First-principles data

Sn(NMe2)4 adsorbed on α-quartz SiO2(0001) with 9.7 geminal silanols per nm², coverage 0.70 per nm², reacted: SnC8H26N4 (with H2 from the surface, on O) | rev-vdW-DF2//r²SCAN+rVV10 (remark: the same calculation in r2SCAN+rVV10 missed its lab check; other products may be lower) | reactive chemisorption energy, gas-phase reference (negative = exothermic) -1.67 eV
amorphous In-Ga-Zn oxide (In:Ga:Zn = 1:3:2), O atom (of a hydroxyl; neighbours Zn at 1.97 Å (which has 4 O), In at 2.11 Å (6 O); H at 0.984 Å; 0.98 Å from the defect) at interstitial H (charge +1; as a hydroxyl; nearest metals Zn at 2.5 Å, In at 2.7 Å, Zn at 2.8 Å, Ga at 3.0 Å and Zn at 3.0 Å) | HSE06 on r²SCAN geometries (remark: such values missed their lab check; a learned potential made the glass) | ¹⁷O quadrupole coupling constant (C_Q) -6.03 MHz | η (EFG) 0.81
Y5Ru2 in C2/c, r2SCAN structure, axes b < c < a | r²SCAN + Boltzmann transport with a constant mean free path (remark: this method missed its lab check; the bands' parts of the mean Hall coefficient nearly cancel, so unequal scattering could change even its sign) | apparent carrier conc. n_Hall at 295 K (from magnitude of avg. R_H) 0.904 ×10²² cm⁻³ | Hall mobility per nm of mean free path at 295 K 2.12 cm2/V·s
gaseous Ga2(dmae)2Cl4, from the crystal with space group P21/c, 2 formula units per primitive cell | rev-vdW-DF2 | magnitude of the molecular dipole 1.62 D | harmonic frequency of the softest vibrational mode 26 cm^-1 | average Ga–Cl bond length 2.201 Å | average Ga–O bond length 1.975 Å | average Ga–N bond length 2.194 Å
amorphous Al2O3 with 7.2 OH/nm², reaction O-H* + Ru(EtCp)2 → O-Ru(EtCp)* + EtCpH (Ru(EtCp)2 = bis(ethylcyclopentadienyl)ruthenium), 1.11 nm² surface unit cell | HSE06-D3(BJ)//r²SCAN+rVV10 (remark: r2SCAN+rVV10 missed its lab check on barriers; one patch of a glass that a learned potential made; the slab has a lower form) | apparent activation energy relative to the separated reactants 0.95 eV
(0001) face of ruthenium with 25% of its hcp hollows filled by oxygen in a 2×2 superstructure, surface O atom (bonded to Ru, and to 2 Si of the adsorbate; 1.1 Å above the adsorbate-free surface's top heavy atom) beside reacted Si2H6 (split into 2 × SiH2 (on O and Ru) and 2 × H (on Ru)), adsorbed at a surface density of 0.99 × 10¹⁴ per cm² | r²SCAN on r²SCAN+rVV10 geometries (remark: other products may be lower) | Bader charge on O in the ground state -1.56 e | atoms-in-molecules (AIM) charge on O with the core vacancy present and its charge counted -0.97 e
B in place of one Si atom 0.6 Å below the Si-terminated hexagonal MoSi2(10-11) surface | RPBE on rescaled rev-vdW-DF2 geometries (remark: the same calculation in rev-vdW-DF2 missed its lab check on pure metals) | substitution energy of B for Si (B referenced to gas-phase BH3 minus 3/2 H2, Si to solid Si) 0.44 eV | seg. energy (ref. like site at depth 4.5 Å, negative favors this site) -0.18 eV
a-In–Ga–Zn–O with cation ratio In:Ga:Zn = 10:1:1, O atom (bonded to 3 In and 1 Zn at 1.97 to 2.20 Å), quenched sample no. 2, free of defects | LAK on r²SCAN geometries (remark: such values missed their lab check; a learned potential made the glass) | ¹⁷O quadrupole coupling constant (C_Q) 1.42 MHz
polar orthorhombic (Pca21) Hf0.5Zr0.5O2 with Ca on 3.12% of the cation sites, compensating vacancies on 1.56% of the O sites and uncompensated vacancies on 1.56% of the O sites, stress-free, one quasi-random Zr16Hf15CaO62 cell, uniform polarization reversal with the polar and spacer layers swapping roles | DFT-PBEsol (remark: the same calculation in r2SCAN+rVV10 missed its lab check; real films switch at far lower fields) | intrinsic coercive field from the maximum slope of the switching path, forward 9.0 MV/cm | theoretical intrinsic coercivity from the steepest slope of the polarization-reversal path, backward 8.0 MV/cm
tetragonal ZrSiO4 in I41/amd, Hf-for-Zr substitution | DFT-r2SCAN | Q_Bader(Hf), q = 0 2.81 e
gas-phase DEA channel Pd(O2CH)2 + e⁻ → Pd(O2CH) + O2CH⁻ | r²SCAN-D4//ωB97X-D3(BJ) (remark: not checked against measurements) | E_th (thermochemical, 0 K) 0.26 eV
otherwise Br-passivated Si(001)-2×1 surface, reaction Si2H6(g) → SiH3* + SiH3* (dissociative adsorption) at the two atoms of one dimer (bare Si and bare Si), surface cell area 2.36 nm² | r²SCAN+rVV10 (remark: this method missed its lab check on barriers) | ΔE‡ (from the adsorbed state) 0.72 eV | TS energy vs. separated reactants 0.12 eV | activation energy of the reverse reaction 2.64 eV | maximum uphill energy along the reaction pathway, from any state to any later one 0.72 eV
gaseous HfMe(OMe), name: methoxo(methyl)hafnium | binary-encounter-Bethe (BEB) theory on Hartree-Fock orbitals with an ωB97M-V threshold (remark: not checked against measurements; Hartree-Fock's electronic state may differ from DFT's) | Maxwellian electron-impact ionization rate coefficient at T_e = 2 eV 1.9e-15 m³/s | Maxwellian electron-impact ionization rate coefficient at T_e = 3 eV 8e-15 m³/s | Maxwellian electron-impact ionization rate coefficient at T_e = 5 eV 3.2e-14 m³/s | Maxwellian electron-impact ionization rate coefficient at T_e = 10 eV 1.2e-13 m³/s
MFM capacitor at 0 V (ferroelectric: tetragonal P4mm PbTiO3 (001), both electrodes: Pt (001)), 21 cation planes thick, ending in PbO, fcc Pt strained to fit the film, abrupt single-domain model, at the interface that the polarization points toward | r²SCAN+rVV10 (remark: not checked against measurements) | film–electrode spacing, measured from the outermost cations to the first electrode plane 2.68 Å | Δz_buckling (first electrode layer) 0.05 Å | Bader charge per unit area of the electrode half nearer the interface -2.10 e/nm² | average Bader charge per O atom in the film's outermost O layer -1.16 e | maximum protrusion of film oxygen beyond the film's outermost cations -0.48 Å
CH3I* on Al/Rh-terminated RhAl(110) | rev-vdW-DF2 | d_min(I–Rh), adsorbate I to surface Rh 2.70 Å | adsorbate C–H bond length 1.09 Å | adsorbate C–I bond length 2.18 Å
the gas-phase ion-pair formation e⁻ + YCl2(NEtMe) → YCl(NEtMe)⁺ (rearranged) + Cl⁻ + e⁻ | B2GP-PLYP-D3(BJ)//ωB97X-D3(BJ) (remark: not checked against measurements) | E_th (thermochemical, 0 K) 7.41 eV
reaction Ti(CH3)2Cp2* → Ti(CH3)Cp2* + CH3* on Si-terminated C54-TiSi2(111) | harmonic transition-state theory on rev-vdW-DF2 (remark: this method missed its lab check on barriers; the barrier may be too low, as DFT didn't follow the whole path) | log10 of the forward rate constant in s⁻¹ at 200 °C 11.0 | log10 of the forward rate constant in s⁻¹ at 300 °C 11.2 | log10 of the forward rate constant in s⁻¹ at 400 °C 11.4 | log10 of the reverse reaction rate per site in s⁻¹ at unit coverages and 300 °C 4.5 | base-10 logarithm of the reactive sticking coefficient at 300 °C -0.7
Cu at the coincidence-site interface formed by Ru(0001) and WC-structure TaN(0001) with N termination, most open Ru site substituted (one solute per 1.01 nm²), 16:13 commensurate cells, misorientation 13.9°, TaN strains 2.2% and 2.2% | DFT-r2SCAN (remark: not checked against measurements; an idealized interface, with no sites tried inside the TaN) | segregation energy relative to a substitutional site in bulk Ru (negative = favorable segregation) -0.11 eV
antimony–lutetium neutral-atom pair in isolation, for the lowest-energy unrestricted determinant found | scalar-relativistic r²SCAN | ⟨S**2⟩ at r = 0.9 Å 2.01 | ⟨S**2⟩ at r = 1 Å 2.01 | ⟨S**2⟩ at r = 1.1 Å 2.01 | ⟨S**2⟩ at r = 1.2 Å 2.01 | ⟨S**2⟩ at r = 1.3 Å 2.01 | ⟨S**2⟩ at r = 1.4 Å 2.01
gaseous H2CS⁺, doublet, cation of: thioformaldehyde | ωB97X-D3(BJ) | C–S interatomic distance 1.581 Å | C(center)–H(ligand) distance 1.096 Å | H–C–H angle 118 degrees | angle H-C-S 121 degrees
amorphous MoO3, OH coverage 4.1 nm⁻² (native MoOx model), reaction [C2H3O2]* + Ru(tmm)(CO)3 → [C2H3O2]Ru(tmm)(CO)2* + CO (Ru(tmm)(CO)3 = tricarbonyl(trimethylenemethane)ruthenium) at a full inhibitor layer of acetic acid (bound by AcOH + OH* → C2H3O2* + H2O; 4.1 per nm²), 1.46 nm² surface unit cell | rev-vdW-DF2//r²SCAN+rVV10 (remark: not checked against measurements; a structure isn't fully relaxed; from a constrained structure, not a true saddle; one patch of a glass that a learned potential made; the reference layer relaxed to a lower form) | apparent activation energy relative to the separated reactants 1.36 eV | barrier height measured from the adsorbed state 1.83 eV
CdTe in F-43m, Co on Cd's site at the intrinsic stacking fault on (111), charge 0 | HSE06 on r²SCAN geometries (remark: not checked against measurements) | E_seg at the site nearest the fault plane, negative for binding 0.014 eV | ΔE_seg (most favorable site near the fault, negative = segregation favored) 0.002 eV
CCC surface species on a CoSi2(111) slab with silicon termination | rev-vdW-DF2 (remark: the surface itself rearranges) | net atoms-in-molecules (AIM) charge of the adsorbate -3.16 e | Δφ on adsorption at 1.12 nm² per adsorbate -0.12 eV | harmonic ν_max of the adsorbate 1032 cm^-1
Cr on Mo's site beside a vacancy of Se in free-standing monolayer 2H-MoSe2 | DFT-HSE06 (remark: the spin is unsure; may be a broken-symmetry spin state; such sites, shapes and spins missed their lab check) | net magnetic moment from spin at q = +1 3 Bohr magnetons